Simulation summary

- Hf$_2$AlN MAX phase, neutral antisite Al on the Hf sublattice (Al$_\text{Hf}$), supercell size: 32 atoms, reference: pure elements: r2SCAN+SOC (remark: doubtful: it includes the strain energy of another functional's geometry) defect formation energy 2.24 eV
- Ge (No. 136), neutral lattice vacancy (V$_\text{Ge}$) (site 2 of 2), supercell size: 48 atoms, reference: pure elements: r2SCAN (remark: doubtful) defect formation energy 3.18 eV
- ordered Hg$_{0.875}$Zn$_{0.125}$Te (No. 38), neutral native Te interstitial (Te$_\text{i}$), supercell size: 32 atoms, reference: pure elements: r2SCAN+D3(BJ)-ATM (remark: doubtful: the cell, or its vacuum, may be too small for this result) defect formation energy 1.29 eV
- O5 Sc2 Zn2 (No. 160), neutral O monovacancy (V$_\text{O}$) (site 1 of 5), supercell size: 36 atoms, reference: pure elements: SevenNet-0 (machine-learned potential) defect formation energy 6.66 eV
- Al2 As2 Ga1 Sb1 (No. 44), neutral As monovacancy (V$_\text{As}$), supercell size: 30 atoms, reference: pure elements: optB88-vdW (remark: doubtful: it includes the strain energy of another functional's geometry) defect formation energy 3.42 eV
- Cs2 Li1 O4 P1 (No. 36), neutral H interstitial defect (H$_\text{i}$), supercell size: 32 atoms, reference: pure elements: HSE06 (remark: doubtful: it includes the strain energy of another functional's geometry) defect formation energy 3.40 eV
- N8 Nb3 Ti1 Zr3 (No. 166), neutral Zr monovacancy (V$_\text{Zr}$), supercell size: 30 atoms, reference: pure elements: r2SCAN defect formation energy 3.49 eV
- ordered Sn$_{0.125}$Ge$_{0.75}$Si$_{0.125}$ (No. 38), neutral Ge monovacancy (V$_\text{Ge}$) (site 3 of 4), supercell size: 32 atoms, reference: pure elements: SCAN+rVV10 (remark: doubtful: it includes the strain energy of another functional's geometry) defect formation energy 3.00 eV